{"formula": "cubic Au₃Cu", "sg": "Pm3̄m, no. 221", "case": "aluminum at the copper position (Al_Cu), 1/8 substitution", "xc": "DFT (PBEsol)", "near-Fermi-level density of states (DOS, window half-width ≈ 0.4 eV) [states/eV per atom]": 0.305}
{"formula": "tetragonal Nb₅Ga₂Sb", "sg": "I4/mcm, no. 140", "xc": "r²SCAN+SOC", "near-Fermi-level density of states (DOS, window half-width ≈ 0.4 eV) [states/eV per atom]": 0.321}
{"formula": "B2 VRu", "sg": "Pm-3m", "case": "Li substituting for V, 1 in 16", "xc": "HSE06 hybrid DFT", "near-Fermi-level density of states (DOS, window half-width ≈ 0.4 eV) [states/eV per atom]": 0.848}
{"formula": "D03 Fe₃Ge", "case": "copper at the iron position (Cu_Fe) (next to 8 Fe), 16.7% Cu-doped", "xc": "TASK", "near-Fermi-level density of states (DOS, window half-width ≈ 0.4 eV) [states/eV per atom]": 0.652, "degree of spin polarisation around EF [%]": -56.81, "net spin magnetization integrated over the cell [μ_B]": 12.74, "highest spin magnetic moment among all atomic sites [μ_B]": 2.750}
{"formula": "tetragonal Sr₂MgGa₇", "sg": "P4̄m2, no. 115", "xc": "WC", "near-Fermi-level density of states (DOS, window half-width ≈ 0.4 eV) [states/eV per atom]": 0.276}
{"formula": "NbMo₂Se₄Te₂", "case": "neutral antisite tellurium on the selenium sublattice (Te_Se) (next to 2 Mo and 1 Nb) in a sheet, 27-atom supercell", "xc": "r²SCAN+SOC", "near-Fermi-level density of states (DOS, window half-width ≈ 0.4 eV) [states/eV per atom]": 0.481}
{"formula": "trigonal Ru₉Ir₇", "sg": "P3m1, no. 156", "case": "gold at the ruthenium position (Au_Ru) (site 8 of 9), 3.7% Au-doped", "xc": "HSE06 hybrid DFT", "near-Fermi-level density of states (DOS, window half-width ≈ 0.4 eV) [states/eV per atom]": 0.719}
{"formula": "Mg2Zr6Co5Ru3", "sg": "Pm", "xc": "r2SCAN meta-GGA", "near-Fermi-level density of states (DOS, window half-width ≈ 0.4 eV) [states/eV per atom]": 0.467, "degree of spin polarisation around EF [%]": 16.48, "highest spin magnetic moment among all atomic sites [μ_B]": 1.254, "energy relative to the composition-weighted average of MgZr₃Ru₄ and MgZr₃Co₄ in their R3̄m forms [meV/atom]": 13.04}
{"formula": "tetragonal MgSc₁₄Hf", "sg": "P4/mmm, no. 123", "case": "neutral vacant scandium site (Va_Sc) (site 5 of 5), 32-atom supercell", "xc": "r2SCAN meta-GGA", "near-Fermi-level density of states (DOS, window half-width ≈ 0.4 eV) [states/eV per atom]": 1.625}
{"formula": "PdNi3In6", "sg": "P3m1", "case": "neutral C interstitial, 30-atom cell", "xc": "HSE06 hybrid DFT", "near-Fermi-level density of states (DOS, window half-width ≈ 0.4 eV) [states/eV per atom]": 0.247}
{"formula": "tetragonal W₂Pt₆Cu₃Ag", "sg": "I4mm, no. 107", "xc": "r2SCAN meta-GGA", "near-Fermi-level density of states (DOS, window half-width ≈ 0.4 eV) [states/eV per atom]": 0.589, "energy relative to the composition-weighted average of WPt₃Cu₂ and WPt₃Ag₂ in their P4/mmm forms [meV/atom]": 16.69}
{"formula": "Pt3Ag5", "sg": "P4/mmm", "xc": "mBEEF", "near-Fermi-level density of states (DOS, window half-width ≈ 0.4 eV) [states/eV per atom]": 0.712}
{"formula": "trigonal AuCu₂Sn₃", "sg": "P3̄m1, no. 164", "xc": "optB88-vdW", "near-Fermi-level density of states (DOS, window half-width ≈ 0.4 eV) [states/eV per atom]": 0.325}
{"formula": "rocksalt ZrN", "sg": "Fm3̄m, no. 225", "case": "vanadium at the zirconium position, 12.5% V-doped", "xc": "DFT (PBEsol)", "near-Fermi-level density of states (DOS, window half-width ≈ 0.4 eV) [states/eV per atom]": 0.337, "degree of spin polarisation around EF [%]": 1.79, "net spin magnetization integrated over the cell [μ_B]": 1.206, "highest spin magnetic moment among all atomic sites [μ_B]": 1.135}
{"formula": "trigonal Ni₂In₃", "sg": "P3̄m1, no. 164", "case": "tungsten at the nickel position (W_Ni), 1/12 substitution", "xc": "HSE06 hybrid DFT", "near-Fermi-level density of states (DOS, window half-width ≈ 0.4 eV) [states/eV per atom]": 0.309}
{"formula": "trigonal Co₅Ag₃", "sg": "P3m1, no. 156", "xc": "rMS-RPBEl", "near-Fermi-level density of states (DOS, window half-width ≈ 0.4 eV) [states/eV per atom]": 0.767, "degree of spin polarisation around EF [%]": -62.66, "highest spin magnetic moment among all atomic sites [μ_B]": 1.978}
{"formula": "Ti4C2SSe", "sg": "P-6m2", "case": "F substituting for S, 1 in 4", "xc": "HSE06 hybrid DFT", "near-Fermi-level density of states (DOS, window half-width ≈ 0.4 eV) [states/eV per atom]": 0.292}
{"formula": "Ti2VFe", "sg": "P4/mmm", "case": "Ta substituting for V, 1 in 8", "xc": "DFT-LDA", "near-Fermi-level density of states (DOS, window half-width ≈ 0.4 eV) [states/eV per atom]": 1.089}
{"formula": "hexagonal Hf₃Zr₃In", "sg": "P6₃/m, no. 176", "xc": "r²SCAN-L", "near-Fermi-level density of states (DOS, window half-width ≈ 0.4 eV) [states/eV per atom]": 1.007}
{"formula": "monoclinic Cs₄PdPtNi₂H₁₂", "sg": "C2/m, no. 12", "xc": "r²SCAN+rVV10", "near-Fermi-level density of states (DOS, window half-width ≈ 0.4 eV) [states/eV per atom]": 0.148}
{"formula": "triclinic Ca₂Mg₃In₂", "sg": "P1̄, no. 2", "xc": "r2SCAN meta-GGA", "near-Fermi-level density of states (DOS, window half-width ≈ 0.4 eV) [states/eV per atom]": 0.505}
{"formula": "tetragonal PdCuZnAl", "sg": "P4mm, no. 99", "case": "neutral vacant copper site (Va_Cu), 32-atom supercell", "xc": "r2SCAN meta-GGA", "near-Fermi-level density of states (DOS, window half-width ≈ 0.4 eV) [states/eV per atom]": 0.270}
{"formula": "PbSnS2", "sg": "P3m1", "case": "In substituting for Pb, 1 in 9", "xc": "rVV10", "near-Fermi-level density of states (DOS, window half-width ≈ 0.4 eV) [states/eV per atom]": 0.130}
{"formula": "trigonal Ir₃Rh₅Co₈", "sg": "P3m1, no. 156", "xc": "HSE06 hybrid DFT", "remark": "doubtful: the cell isn't fully relaxed", "near-Fermi-level density of states (DOS, window half-width ≈ 0.4 eV) [states/eV per atom]": 0.523, "degree of spin polarisation around EF [%]": -14.96, "highest spin magnetic moment among all atomic sites [μ_B]": 2.372}